Simulation summary

At the r2SCAN level, a (110) slab of CoVSi in F-43m, cubic (film thickness 11.5 Å) shows an ionization potential of 4.47 eV.

At the LDA level, a Ti substitutional on Hf in Hf2CN in R-3m, rhombohedral (doped with 7.14% titanium) shows a density of states within about 0.4 eV of the Fermi level of 0.237 states/eV per atom.

According to PBEsol, InVC2 in R3m has an elastic Debye temperature of 398.9 K.

According to PBEsol, an Au substitutional on Pd in Cu4PdLa in R3m, rhombohedral (1-in-4 replacement) has a lattice constant a of 4.991 Å, a lattice constant c of 13.10 Å, a mean distance from the doped site to its 12 nearest neighbours of 2.814 Å and a change in volume per atom of 0.905 %.

At the PBE level, SnPt2Li in P63/mmc, hexagonal shows a volume of 18.1 Å³ per atom.

According to HSE06, a Si substitutional on P in a sheet of MgP2SnS6 (1-in-6 replacement) has an electron affinity of 5.86 eV.

At the PBE level, ordered Zr0.5Ti0.5GeSi in C2, monoclinic shows a lattice constant a of 5.074 Å, a lattice constant b of 8.686 Å, a lattice constant c of 5.132 Å, a density of 5.747 g/cm³, a mean distance to the nearest neighbour of 2.655 Å and a β of the conventional cell of 119.5 °.

At the LDA level, a two-dimensional structure of Sb2Se2Te in R3m, rhombohedral (2-layer slab) (remark: doubtful) shows an electron affinity of 4.57 eV.